Simulation summary

According to r²SCAN, an yttrium–yttrium defect pair (YSn–YSn) in α-SnO (charge +2) (remark: such values missed their lab check) has an O 1s EB(defective) − EB(pristine) in the initial-state picture for an atom 0.9 Å from the defect centre of -0.45 eV, an O 1s EB(defective) − EB(pristine) in the initial-state picture for an atom 2.1 Å from the defect centre of 0.33 eV, an O 1s EB(defective) − EB(pristine) in the initial-state picture for an atom 3.0 Å from the defect centre of 0.49 eV, an O 1s EB(defective) − EB(pristine) in the initial-state picture for an atom 3.1 Å from the defect centre of 0.28 eV, an O 1s EB(defective) − EB(pristine) in the initial-state picture for an atom 3.3 Å from the defect centre of 0.14 eV and an O 1s EB(defective) − EB(pristine) in the initial-state picture for an atom 3.5 Å from the defect centre of 0.34 eV.

At the r²SCAN+rVV10 level, Ce-substituted Pca2₁ Hf₀.₅Zr₀.₅O₂, 12.5% of cation sites ((001) film at 0% biaxial strain, one quasi-random Hf14Zr14Ce4O64 cell, uniform polarization reversal with oxygen crossing the cation planes, through Pbcm) (remark: this method missed its lab check; real films switch at far lower fields) shows an Ec,int from the path's maximum slope, forward direction of 14.5 MV/cm and an intrinsic Ec from the steepest slope of the path (backward) of 14.4 MV/cm.

At the PBEsol level, the band of the twist of CH2 bonded to C and N (one mode per cell) at the reacting site after the step Ge-H* + Hf(NEtMe)4 → Ge-NEtMe* + HfH(NEtMe)3 on H–Ge(100)(2×1) with one Ge–H bond per dimer atom (1.3 nm² cell) (remark: not checked against measurements; the product may have lower forms) shows an IIR per cell (E ⊥ surface) of 0.1 km/mol.

At the LDA on r²SCAN+rVV10 geometries level, a free-standing (001) film of 6 cation layers cut from tetragonal (P42/nmc) Hf0.5Zr0.5O2 (indexed on a 3.6 × 3.6 × 5.2 Å cell, Hf and Zr in alternate planes, with 2 × (O added as a peroxide) on each face per 26 Å² cell) (remark: not checked against measurements; the bare film is only metastable; it may have no barrier to the lower form; only metastable) shows an E_ads per O bound as peroxide (vs. bare film + O₂, negative if favorable) of -0.085 eV.

According to rev-vdW-DF2, the band of the C-C stretch of CH bonded to two C and Ru (mixed with the bend of CH bonded to two C and Ru; 3 modes per cell) at the reacting site before the step O-H* + O-Ru(EtCp)* → (O)2Ru* + EtCpH (earlier: Ru(EtCp)(dmpd) binds at O-H and loses dmpd as Hdmpd; dmpd = 2,4-dimethylpentadienyl) on a-SiO₂ terminated by OH at an areal density of 4.1 nm⁻² (1.5 nm² cell) (remark: one small patch, and a learned potential made the glass) has a mean internuclear distance r of the bonds taking part in the stretch of 1.440 Å.

According to PW6B95-D3(BJ)//ωB97X-D3(BJ), the gas-phase protolysis Ni(CH2CHCH2)2 + CH3SH → Ni(CH2CHCH2)(CH3S) + CH3CHCH2 (remark: the same calculation in ωB97M-V missed its lab check on transition metals' reaction enthalpies) has a molar reaction enthalpy ΔrH at T = 298 K of 6.9 kJ mol⁻¹.

At the r²SCAN with a full core hole level, an O atom (neighbours In at 2.12 Å (which has 6 O), In at 2.15 Å (4 O), In at 2.22 Å (6 O), In at 2.33 Å (5 O); 2.38 Å from the defect) at an O vacancy (charge 0; the missing O was bonded to 4 In; nearest metals In at 1.6 Å, In at 1.9 Å, In at 2.0 Å, In at 2.7 Å and In at 3.6 Å) in amorphous multicomponent oxide with In, Ga and Zn cations in a mole ratio of 4:1:1 (1 eV broadening, energy scale calibrated to ZnO's measured peak) (remark: not checked against measurements; a learned potential made the glass) shows an absolute height of the 1st of 4 peaks in the oxygen K-edge absorption spectrum of 0.87 Mb, a X-ray absorption cross-section σ at the 2nd of 4 O K-edge peaks of 0.70 Mb, an O K-edge NEXAFS cross section at the 3rd of 4 maxima of 1.04 Mb and a cross section at the 4th of 4 maxima in the O K-edge XANES of 0.31 Mb.

According to harmonic transition-state theory on optB88-vdW//rev-vdW-DF2, the dissociation of adsorbed H₂O into adsorbed OH and H on O-precovered Ir(211) (9.1 O atoms per nm²) (1.09 nm² cell) (remark: the same calculation in rev-vdW-DF2 missed its lab check on clean surfaces' barriers; the layer rearranges into a lower form than its reference; the layer rearranges into a higher form than its reference, and a lower one may exist; the layer has a lower arrangement that the search missed; the search may have missed a lower arrangement of the layer) has a lg(k_rev/s⁻¹) at 300 °C, site-normalised, unit coverages of 8.4.